DFT results

Formula, Functional, Remark, Ti-N separation at the saddle point for the dissociating bond [Å], net atomic Bader charges summed over the adsorbate in the transition state [e], ZPVE correction to the forward barrier height [eV]
Ti(NH₃)I₃(ads) → TiI₃(ads) + NH₃(ads) on mixed-terminated (N/Ti) TiN(100), rev-vdW-DF2, the saddle has no imaginary mode on a rigid slab, 3.58, -0.41, 0.00